DFT results

rutile SnO2 (P42/mnm), vanadium (V, which isn't a vacancy) on Sn's site, net spin 1 μB at charge +2 and 0 μB at charge +1; hybrid DFT (HSE06) (remark: the carrier changes its orbital on the way; from an extrapolated curve; such barriers missed their lab check, and real ones can be far lower); Marcus barrier for conduction-band electron capture by the +2 charge state 0.40 eV; classical hole-capture energy barrier from the crossing of the configuration-coordinate curves, initial charge +1 0.25 eV; Marcus barrier for hole capture in charge state +1 0.23 eV
4H-CSi (P63mc), (H_i–Va_C) defect complex, C site with quasi-cubic stacking, spin magnetic moments of 1 μB in the +2 charge state and 0 μB in the +1 charge state, with the +2 state in a metastable atomic configuration; HISS (remark: one charge is never the lowest (negative U); one vibration describes it poorly; such barriers missed their lab check, and real ones can be far lower); Marcus barrier for hole capture in charge state +1 0.01 eV
β-Ga2O3 (C2/m), C on O's site next to a vacancy of O, on the O site with 3 Ga neighbours at a mean 1.91 Å and the O site with 4 Ga neighbours at a mean 2.01 Å, net spin 1 μB at charge +1 and 0 μB at charge 0, in a metastable form at charge +1; DD-r2SCAN (remark: one charge is never the lowest (negative U); the host also self-traps holes; such barriers missed their lab check, and real ones can be far lower); Marcus barrier for hole capture in charge state 0 0.58 eV
monoclinic HfO2, (Va_O–Mg_Hf) defect complex, at the O site with 3 Hf neighbors (average distance 2.08 Å), spin moment 1 μB in the +1 charge state and 0 μB in the 0 charge state; DD-r2SCAN (remark: one charge is never the lowest (negative U); from an extrapolated curve; such barriers missed their lab check, and real ones can be far lower); Marcus barrier for conduction-band electron capture by the +1 charge state 2.49 eV
wurtzite AlN, point defect Mo_Al, total magnetic moment 2 μB for q = +1 and 1 μB for q = 0; HISS (remark: the spin is unsure; such barriers missed their lab check, and real ones can be far lower); Marcus barrier for conduction-band electron capture by the +1 charge state 0.84 eV
zinc-blende GaP (F-43m), vacancy of P, net spin 0 μB at charge +1 and 1 μB at charge 0; DD-r2SCAN (remark: one charge is never the lowest (negative U); such barriers missed their lab check, and real ones can be far lower); Marcus barrier for conduction-band electron capture by the +1 charge state 0.27 eV; Marcus barrier for hole capture in charge state 0 0.49 eV
hexagonal La2O3 (P-3m1), point defect Bi_La, N↑ − N↓ equivalent to 0 μB at q = 0 and 1 μB at q = -1, higher-lying local minimum at q = 0; DD-r2SCAN (remark: one charge is never the lowest (negative U); the host also self-traps holes; from an extrapolated curve; such barriers missed their lab check, and real ones can be far lower); Marcus barrier for hole capture in charge state -1 1.32 eV
C-type O3Y2, point defect Fe_Y, Y site, CN = 6 (O), d_avg = 2.28 Å, M = 4 μB (q = -1), 3 μB (q = -2), metastable at q = -1; DFT (r2SCAN) (remark: a real capture probably passes through an excited state; from an extrapolated curve; such barriers missed their lab check, and real ones can be far lower); Marcus barrier for conduction-band electron capture by the -1 charge state 0.12 eV